Calculated properties

| crystal | theory | remark | result |
|---|---|---|---|
| C2/m Lu<sub>2</sub>Si<sub>2</sub>O<sub>7</sub>(010)/Pnma ThS<sub>2</sub>(001) stack | r2SCAN+rVV10 with HSE06 band edges | - | valence offset (film less substrate) -2.64 eV; conduction offset (film less substrate) 2.44 eV |
| ML ZrS<sub>3</sub> on a HfTe<sub>2</sub> electrode | r2SCAN+rVV10 | - | unrelaxed work of separation 0.254 J/m²; spacing 3.511 Å; work function of the contact 4.853 eV; change of vacuum level on adding the sheet 0.041 eV |
| Pm-3m Ca<sub>3</sub>PN(110)/F-43m TbNiSb(110) stack | r2SCAN+rVV10 with HSE06 band edges | 4f levels left out | valence offset (film less substrate) 0.38 eV; conduction offset (film less substrate) 1.55 eV |
| P6<sub>3</sub>/mmc WSe<sub>2</sub>(0001)/Fm-3m CaF<sub>2</sub>(111) | r2SCAN+rVV10 | - | work of separation 0.25 J/m²; shortest distance across 3.18 Å; interface dipole 0.00 eV |